At the r2SCAN+D3(BJ) level, a neutral Se vacancy (VSe) (site 1 of 2) in trigonal Hf$_3$Se$_2$Te$_4$ (space group #156) (36-atom cell, from the pure elements) shows an E$_{form}$ of 4.61 eV.